{"formula": "α-cristobalite SiO₂(101) with a single-silanol density of 4.9 nm⁻²", "case": "band of the bend of OH bonded to Si (mixed with the Si-O stretch of OH bonded to Si; motion of the slab's own bonds; the lower in wavenumber of 2 such; 4 modes per cell) at the reacting site after the step O-H* + HfCp2Cl2 → O-Hf(C5H5)2Cl* + HCl, 1.6 nm² surface cell", "xc": "rev-vdW-DF2", "remark": "such values missed their lab check in r2SCAN+rVV10; the product may have lower forms", "mean harmonic wavenumber weighted by IR intensity [cm-1]": 869}